crystal  case  method  remark  result
Zn segregant at the Σ3 (112)[1-10] STGB in bcc W  1 solute atom per 0.74 nm²  RPBE  only its sign in r2SCAN was checked against measurements  solute-induced change in the work of separation per solute atom in the Rice-Wang model, solute staying where cleavage leaves it (negative = embrittling) -1.33 eV
Zr at the Σ11 (113)[1-10] symmetric tilt grain boundary in bcc Mo  1 solute atom per 0.99 nm²  DFT-r2SCAN  only its sign was checked against measurements  change in Griffith work of interfacial separation per solute atom (Rice-Wang, negative if embrittling), solute at the energetically preferred site on either fracture surface 0.56 eV; change in ideal work of separation per area, solute in its most stable free-surface site on either side 0.09 J/m^2
Ag substituting for Rh at the Σ5 (310)[001] symmetric tilt grain boundary in RhAl with the CsCl structure  1 solute atom per 0.84 nm²  DFT-r2SCAN  not checked against measurements  change in Griffith work of interfacial separation per solute atom (Rice-Wang, negative if embrittling), solute at the energetically preferred site on either fracture surface -1.16 eV; change in ideal work of separation per area, solute in its most stable free-surface site on either side -0.22 J/m^2; free surface segregation energy E_seg (bulk RhAl substitutional reference, solute in its lowest-energy site on either fracture surface, exothermic negative) -2.61 eV
Mg substituting for Si at the (211) twin boundary in C11b WSi2  one solute atom per 0.85 nm²  DFT-PBEsol  not checked against measurements  change in Griffith work of interfacial separation per solute atom (Rice-Wang, negative if embrittling), solute at the energetically preferred site on either fracture surface 0.50 eV
Mn-for-Si substitution at the (114)[1-10] symmetric tilt grain boundary in MoSi2 with the C11b structure  1 solute atom per 0.81 nm²  DFT-PBEsol  not checked against measurements; the fracture surfaces are metastable  solute-induced change in the work of separation per solute atom in the Rice-Wang model, solute staying where cleavage leaves it (negative = embrittling) 1.43 eV
manganese on Al sites in the IrAl(110) / Ta-terminated WC-type TaN(0001) coincidence interface  A = 1.14 nm² per solute, coincidence lattice of 9:16 surface meshes, azimuthal rotation 5.9°, TaN strained by -0.4% and -4.2%  DFT-r2SCAN  this method missed its lab check; an idealized interface, with no sites tried inside the TaN; the host has moments that may be an artifact; the conductor would break within itself first  free-surface minus interface segregation energy per solute atom (Rice-Wang, negative = embrittling), with the solute on the TaN fracture surface 2.81 eV; ΔW_sep (solute on the TaN fracture surface) 0.39 J/m^2
Nb segregant at the N-terminated Cu(111)/WC-type TaN(0001) coincidence interface  A = 0.66 nm² per solute, coincidence lattice of 4:3 surface meshes, azimuthal rotation 30°, TaN strained by -0.6% and -0.6%  DFT-PBEsol  the same calculation in r2SCAN missed its lab check; an idealized interface, with no sites tried inside the TaN; may depend strongly on the coverage; the two sides sheared, so it depends on the coverage; the fracture surfaces are metastable  free-surface minus interface segregation energy per solute atom (Rice-Wang, negative = embrittling), with the solute on the TaN fracture surface -0.79 eV
zirconium substituted for copper at the (112)[1-10] symmetrical tilt grain boundary in theta-CuAl2  1 solute atom per 0.83 nm²  RPBE  not checked against measurements; may depend strongly on the coverage; the fracture surfaces are metastable  solute-induced change in the work of separation per solute atom in the Rice-Wang model, solute staying where cleavage leaves it (negative = embrittling) 0.34 eV
Zn at the coincidence interface of Cu(111) with Al-terminated wurtzite AlN(0001)  one solute atom per 0.72 nm², matched at 13:9 surface cells, rotated by 13.9°, AlN strained by -2.2% and -2.2%  RPBE  the same calculation in r2SCAN missed its lab check; an idealized interface, with no sites tried inside the AlN; the conductor would break within itself first  Rice-Wang strengthening energy per solute atom (positive = strengthening, negative = embrittling), solute remaining on the Cu surface -0.17 eV
molybdenum segregated at the Ir(111)∥N-terminated wz-AlN(000-1) coincidence interface  A = 0.77 nm² per solute, coincidence lattice of 4:3 surface meshes, azimuthal rotation 30°, AlN strained by 1% and 1%  DFT-PBEsol  the same calculation in r2SCAN missed its lab check; an idealized interface, with no sites tried inside the AlN; the fracture surfaces are metastable  Rice-Wang strengthening energy per solute atom (positive = strengthening, negative = embrittling), solute remaining on the Ir surface -0.17 eV
Pd at the [1-100](11-22) STGB in hcp Ru (tilt axis [1-100], boundary plane (11-22))  1 solute atom per 0.95 nm²  DFT-r2SCAN  only its sign was checked against measurements; the host has moments that may be an artifact  change in Griffith work of interfacial separation per solute atom (Rice-Wang, negative if embrittling), solute at the energetically preferred site on either fracture surface -1.00 eV; change in ideal work of separation per area, solute in its most stable free-surface site on either side -0.17 J/m^2
Zr at the coincidence interface of Rh(111) with Ta-terminated WC-type TaN(0001)  one solute atom per 1.00 nm², matched at 16:13 surface cells, rotated by 13.9°, TaN strained by 1.5% and 1.5%  RPBE  the same calculation in r2SCAN missed its lab check; an idealized interface, with no sites tried inside the TaN; the conductor would break within itself first  free-surface minus interface segregation energy per solute atom (Rice-Wang, negative = embrittling), with the solute on the TaN fracture surface 2.00 eV
Zr impurity in the (111) Σ7 twist grain boundary of FCC Cu  1 solute atom per 1.16 nm²  DFT-PBEsol  only its sign in r2SCAN was checked against measurements  change in Griffith work of interfacial separation per solute atom (Rice-Wang, negative if embrittling), solute at the energetically preferred site on either fracture surface 0.24 eV
Al on a Si site at the Si-terminated NiSi2(111)/N-terminated TiN(111) coincidence interface  A = 0.88 nm² per solute, coincidence lattice of 7:12 surface meshes, azimuthal rotation 10.9°, TiN strained by -2.8% and -2.8%  DFT-r2SCAN  this method missed its lab check; an idealized interface, with no sites tried inside the TiN; may not be fully relaxed; the conductor would break within itself first; the fracture surfaces are metastable  free-surface minus interface segregation energy per solute atom (Rice-Wang, negative = embrittling), with the solute on the NiSi2 fracture surface 0.07 eV; ΔW_sep (solute on the NiSi2 fracture surface) 0.01 J/m^2
tungsten at the coherent interface between Rh(111) and Ru(0001)  A = 0.75 nm² per solute, coincidence lattice of 1:1 surface meshes, azimuthal rotation 0°, Ru strained by -0.6% and -0.6%  RPBE  the same calculation in r2SCAN missed its lab check; an idealized interface, with no sites tried inside the Ru; the conductor would break within itself first  Rice-Wang strengthening energy per solute atom (positive = strengthening, negative = embrittling), solute remaining on the Rh surface -0.49 eV
Mo at the Ir(111)/β-Si3N4(0001) coincidence interface  A = 1.60 nm² per solute, coincidence lattice of 25:3 surface meshes, azimuthal rotation 30°, Si3N4 strained by 3.2% and 3.2%  RPBE  the same calculation in r2SCAN missed its lab check; an idealized interface, with no sites tried inside the Si3N4; the fracture surfaces are metastable; includes a transfer of charge that parted faces wouldn't have  free-surface minus interface segregation energy per solute atom (Rice-Wang, negative = embrittling), with the solute on the Si3N4 fracture surface 2.83 eV